HSE06-D3(BJ)//r2SCAN+rVV10 with a CCSD(T) cluster correction run on amorphous SiO₂ surface bearing 4.1 OH per square nanometer, etch step (*O)SiF3 + CHF3(g) → *OCHF2 + SiF4(g) (CHF3 breaking the last Si-O back bond; once the site has reacted with 2 HF), scission of the 1.60 Å bond at the Si with starting bonds Si-F 1.56, 1.57, 1.57 Å and Si-O 1.60 Å, in-plane cell area 1.45 nm² (remark: not checked against measurements; a better way to the gas may need less; one patch of a glass that a learned potential made; one site of one small amorphous model; the surface is metastable, as it has a lower form) finished: desorption energy E_des of the volatile product = 0.30 eV
binary-encounter-Bethe (BEB) theory on G0W0 levels//ωB97X-D3(BJ) run on gaseous InEt2Cl, name: chlorodiethylindium (remark: not checked against measurements) finished: total cross section for ionization by electron impact at 10 eV = 0.105 Å², total cross section for ionization by electron impact at 12 eV = 0.940 Å², total cross section for ionization by electron impact at 15 eV = 3.32 Å², total cross section for ionization by electron impact at 20 eV = 8.03 Å², total cross section for ionization by electron impact at 30 eV = 14.5 Å², total cross section for ionization by electron impact at 50 eV = 19.5 Å²
r2SCAN-D4/SMD//B3LYP-D4 run on Si–N bond scission by aqueous HF/H₃PO₄ in the SiN_x model cluster Si(NHSiH₃)₂(NH₂)-NH₂, 3 extra explicit H2O, [preassociated etchant] = 1 M, associative mechanism (remark: this method missed its lab check; ωB97M-V's Si-N barriers are far below those from measured etch rates) finished: free energy of activation ΔG_act (25 °C, max. rise from reactants or any prior minimum) = 43.1 kJ mol⁻¹, log10 of the Eyring rate constant per bond (s⁻¹) at 25 °C and 1 M preassociated etchant = 5.2
r2SCAN with HSE06 band edges run on ordered Mg₀.₁₂₅Zn₀.₈₇₅Se (No. 216), substitutional rhenium impurity at the zinc site (Re_Zn), ordered alloy, 4-fold Se-coordinated 4b site, mean host bond length 2.47 Å, μ(Re) = 0 eV and μ(Zn) = 0 eV with respect to the elements (remark: not checked against measurements) finished: charge-state +2 formation energy (EF at the VB maximum) = 2.45 eV, charge-state +1 formation energy (EF at the VB maximum) = 3.08 eV, charge-state 0 formation energy (EF at the VB maximum) = 4.76 eV, charge-state -1 formation energy (EF at the VB maximum) = 7.76 eV, midgap formation energy = 4.33 eV